Computed values

We ran PBE on Ba2O6TiZr (P4/mmm) (uniaxially strained by +1% along [110]) and found that its volume is 14.3 Å³/atom.